Calculated properties

crystal & space group & theory & V/N [Å^3/atom] \\
\hline
orthorhombic Co$_{4}$InSe$_{4}$ & Cmmm, #65 & r²SCAN & 22 \\